Simulation summary

Crystal, Space group, Method, Result
Mg2Al3MoS8, #166, DFT (r2SCAN), bulk modulus 87 GPa
Fr2RaAm2O7, #139, DFT (r2SCAN), volume 19.4 Å³/atom